First-principles data

crystal	symmetry	system	functional	remark	result
gaseous SnH3(NHMe)	-	name: trihydrido(methylamido)tin	ωB97M-V//ωB97X-D3(BJ)	the ion is at best metastable	Sn 5p share of the extra electron's orbital in the relaxed anion 42 %; N 2p share of the extra electron's orbital in the relaxed anion 19 %; H 1s share of the extra electron's orbital in the relaxed anion 15 %; Sn 5s share of the extra electron's orbital in the relaxed anion 15 %; share of the extra electron's orbital in the relaxed anion that lies outside the free atoms' occupied shells 5 %; root-mean-square radius of the extra electron's orbital in the relaxed anion 2.3 Å
zinc-blende gallium(III) arsenide	F-43m	hydrogen at an interstitial site adjacent to carbon at the arsenic position (H_i–C_As), charge 0, C3v symmetry, atom: the defect's H, with 1 C as neighbours	r²SCAN	-	single-atom (Einstein) wavenumber (stiffest axis, with all other atoms held) 2697 cm-1; single-atom (Einstein) wavenumber (middle axis, with all other atoms held) 727 cm-1; single-atom (Einstein) wavenumber (softest axis, with all other atoms held) 727 cm-1
amorphous InGaZnO_x (In/Ga/Zn molar ratio 3/1/2)	-	O atom (bonded to 3 In; 2.73 Å from the defect) at an O vacancy holding one H (charge -1; as H on metal; the missing O was bonded to 2 In, 1 Ga and 1 Zn; nearest metals Ga at 1.9 Å, Zn at 1.9 Å, In at 2.1 Å, In at 2.3 Å and In at 3.7 Å)	HSE06 on r²SCAN geometries	such values missed their lab check; a learned potential made the glass; metals trap two of the electrons, and in HSE06 such forms are almost never as stable as charge +1	quadrupole coupling C_Q of ¹⁷O 5.21 MHz
InGaZnO4 (amorphous, quench rate = 3 K/ps)	-	O atom (bonded to 2 In and 2 Zn; 3.84 Å from the defect) at interstitial H (charge +1; as a hydroxyl; nearest metals Ga at 2.3 Å, Ga at 2.7 Å, In at 2.8 Å, Zn at 2.9 Å and In at 3.0 Å)	LAK on r²SCAN geometries	such values missed their lab check; a learned potential made the glass; includes a lasting rearrangement of the glass	quadrupole coupling C_Q of ¹⁷O 2.13 MHz
the reaction HCHO* → HCO* + H* on N/Ti-terminated TiN(100)	-	-	r²SCAN+rVV10//rev-vdW-DF2	the same calculation in rev-vdW-DF2 missed its lab check	activation barrier from the adsorbed reactant 1.38 eV; energy of the transition state relative to the gas-phase reactant -0.28 eV
NH2 adsorbed on Mo(110) precovered with 10.7 F per nm²	-	1.12 nm² cell	r²SCAN+rVV10//rev-vdW-DF2	the same calculation in rev-vdW-DF2 missed its lab check on clean surfaces; the layer has a lower arrangement that the search missed	formation energy (against NH3(g) and H2(g)) -1.26 eV; change in adsorption energy from the clean surface (positive if weaker) 0.04 eV
gas-phase dissociation C2H3F → CHF=CH + H	-	parent molecule: fluoroethylene	PBE0-D3(BJ)//ωB97X-D3(BJ)	not checked against measurements	bond dissociation energy at 0 K 4.76 eV
oxygen interstitial defect in amorphous In-Ga-Zn oxide of metal composition In:Ga:Zn = 4:2:3	-	at a site where it rests at charge 0 as a peroxide ion, with O bonded to Zn at 1.91 Å, Zn at 2.05 Å, and O bonded to In at 2.13 Å, In at 2.28 Å, In at 2.52 Å	HSE06 (relaxed in HSE06)	a learned potential made the glass; not checked against measurements, and a related check on crystals missed; the RPA puts such levels lower in energy; one site in one model	transition level below conduction band (0/-2) 0.31 eV
Ru(0001), with a quarter layer of O in hcp hollows (2×2)	-	intact adsorbed HF, coverage 0.99 per nm²	r²SCAN on r²SCAN+rVV10 geometries	-	work function with the adsorbate 5.16 eV
layered hexagonal (held flat) Al0.83Sc0.17N with compensating vacancies on 4.17% of the cation sites and compensating vacancies on 4.17% of the N sites	-	zero pressure, one Al38Sc8N46 SQS	r²SCAN	not checked against measurements	energy relative to the wurtzite phase 86.8 meV per formula unit
clean Si(001)-2×1 having a lone phosphorus atom in the subsurface position just under the site	-	reaction PH3(g) → PH2* + H* (dissociative adsorption) at the two atoms of one dimer (bare Si and bare Si), lateral cell area of 2.36 nm²	transition-state theory on HSE06-D3(BJ)//r²SCAN+rVV10	r2SCAN+rVV10 missed its lab check on barriers; its electronic state is in doubt; the adsorbed state is at another site	log10 of the rate constant of crossing the barrier in s⁻¹ (from the adsorbed state, 400 °C) 7.3; log10 of the rate constant of crossing the barrier in s⁻¹ (from the adsorbed state, 600 °C) 8.4; log10 of the rate constant of crossing the barrier in s⁻¹ (from the adsorbed state, 800 °C) 9.1; log10 of the rate constant of crossing the barrier in s⁻¹ (from the adsorbed state, 1000 °C) 9.6
P42/nmc tetragonal ZrO2 containing 6.25% cerium on the metal sites	-	on a (111) polar-phase template at 0% epitaxial strain, in its own energetically favored orientation, one Zr30Ce2O64 quasirandom configuration	HSE06 on r²SCAN+rVV10 geometries	not checked against measurements	theoretical band gap (counting any defect levels) 4.28 eV